DFT results

We ran LDA on a (110) slab of chalcopyrite-type LiPN2 (9.7-Å-thick slab) and found that its calculated band gap is 2.9 eV.
We ran PBEsol on Ti3NbC2 (Imm2) and found that its density of states within about 0.4 eV of the Fermi level is 0.605 states/eV per atom.
We ran PW91 on RhCu2 (I4/mmm) and found that its density of states within about 0.2 eV of the Fermi level is 1.075 states/eV per atom and its mean Fermi velocity is 3.177 10⁵ m/s.
We ran PBE on a (110) slab of face-centered cubic titanium (17.2-Å-thick slab) and found that its work function is 2.6 eV. Measurements on Ti (P63/mmc) find a work function of 4.14 eV (mean of literature values, contact potential).
We ran PBEsol+D3(BJ) on a N-for-C substitution in Si4GeC3 (P-43m) (substitution level 1/12) (remark: doubtful: it includes the strain energy of another functional's geometry) and found that its substitution energy is -1.4 eV.
We ran r²SCAN on ordered Ge0.5Si0.5O2 (C2221) and found that its hole mass (harmonic mean over directions) is 2.583 m_e.
We ran PBE+D3(BJ) on Ti2SSe3 (P3m1) and found that its density of states within about 0.4 eV of the Fermi level is 0.303 states/eV per atom.
We ran r²SCAN on a (11-20) slab of Cd2HgSeTe2 (P3m1) (9.0-Å-thick slab) and found that its ionization potential is 5.5 eV.
When a (11-20) slab of Ge3C (P3m1) (9.1-Å-thick slab) is calculated with PBE, the surface energy is 0.3 J/m².
When NaCuZn2H6 (Fm-3m) is calculated with PBE, the density of states within about 0.4 eV of the Fermi level is 0.122 states/eV per atom, the highest zone-centre vibration of the computed cell is 1584 cm⁻¹, the shear modulus (Hill average) is 6.77 GPa and the Young's modulus (Hill average) is 19.60 GPa.
When NbAu3 (Fm-3m) is calculated with MACE-MPA-0 (machine-learned potential), the energy of formation is 0.0 eV per atom.
When a Ge-for-In substitution (next to 4 P) in ordered In0.5Ga0.5P0.75As0.25 (R3m) (substitution level 1/8) is calculated with PBEsol, the lattice constant a is 4.037 Å, the lattice constant c is 39.51 Å, the mean distance from the doped site to its 4 nearest neighbours is 2.398 Å and the change in volume per atom is -0.573 %.
We ran BLYP on a neutral O vacancy (next to 2 Ti) in Sr2TiRuO6 (P4/mmm) (calculated in a cell of 30 atoms) and found that its density of states within about 0.4 eV of the Fermi level is 0.327 states/eV per atom.
We ran PBE on the (110) surface of WGeSi (I4mm) (7.0 Å film) and found that its work function is 4.4 eV.
When BaSrSnTiO6 (Pmmm) is calculated with MACE-MPA-0 (machine-learned potential), the volume is 13 Å³ per atom.
We ran r²SCAN on a 2D form of BiP2V3C6 (remark: doubtful: it includes the strain energy of another functional's geometry) and found that its energy of mixing from BiVC2 and PVC2 as such sheets is -93.19 meV/atom.